DFT results

According to PBEsol+SOC, Fe₇Zr₆ (space group R-3m) has a calculated band gap of 0.0 eV.
According to DFT-r2SCAN, a Zr-on-Cu substitution in hexagonal β-CuCNS (1/8 substitution) has a net spin moment of the cell of 3 μB.
According to DFT (LDA), the (001) CrB-type yttrium monosilicide surface (slab thickness = 17.1 Å) has a density of states within about 0.2 eV of the Fermi level of 0.605 states/eV per atom.
At the DFT-HSE06 level, a neutral O monovacancy (site 7 of 9) in LuLa₅O₉ (space group P3m1) (periodic cell with 45 atoms) shows a calculated widest gap near the Fermi level of 4.233 eV and a calculated gap between filled and empty levels of 1.040 eV.
According to DFT-PBEsol, ordered Mg₀.₂Zn₀.₈Rh (space group P4/mmm) has a bulk modulus of 179 GPa.
At the PBEsol+DMFT level, the (001) lacunar spinel GaV₄Se₈ surface (space group F-43m) (slab thickness = 10.0 Å) (remark: doubtful: the cells may differ in a second way, such as a distortion that only some of them made, so their differences needn't come from the stated change) shows a largest lasting moment of a d shell in the paramagnet of 2.258 μB and a largest instantaneous moment of a d shell of 2.669 μB.
According to DFT-r2SCAN, an Au-on-Zn substitution in In₂ZnNiRh₄ (space group P4/mmm) (1/4 substitution) has a density of states within about 0.4 eV of the Fermi level of 0.538 states/eV per atom, a spin polarisation near the Fermi level of -44.86 %, a net spin moment of the cell of 9.274 μB and a largest spin moment on one atom of 1.158 μB.
According to DFT-r2SCAN, GaZnMn₄C₂ (space group P-6m2) has a net moment of 1.2 μB/atom.
According to DFT-r2SCAN, a film with its surfaces parallel to the (101) planes of Ga₂CuTe₄ (~10 Å thick, indexed on the ordered crystal's axes, outermost Te replaced by Se) has a density of states within about 0.2 eV of the Fermi level of 0.621 states/eV per atom.
At the PBEsol+SOC level, AlCoMn₂ (space group F-43m) (remark: doubtful: the moment doesn't fit the electron count, so bands are partly filled on this k-mesh) shows a largest spin moment on one atom of 3.056 μB and a largest orbital moment on one atom, in size of 0.061 μB.
At the DFT-HSE06 level, a Se-on-O substitution (site 4 of 4) in Al₄SnO₇ (space group Pmn2₁) (1/28 substitution) shows a substitution energy of 4.9 eV.
According to GAM, CsKO (space group C2/m) (remark: doubtful) has a hole mass (harmonic mean over directions) of 4.556 m_e.